isolated neutral K–Ti diatomic system, lowest state found, referenced to the free atoms; scalar-relativistic r²SCAN (remark: not checked against measurements; r2SCAN's free Ti atom has a configuration that isn't the lowest in CCSD(T)); interaction energy at a separation of 0.8 Å 195.3 eV; interaction energy at a separation of 0.9 Å 123.0 eV; interaction energy at a separation of 1 Å 82.84 eV; interaction energy at a separation of 1.1 Å 56.97 eV; interaction energy at a separation of 1.2 Å 38.87 eV; interaction energy at a separation of 1.3 Å 26.65 eV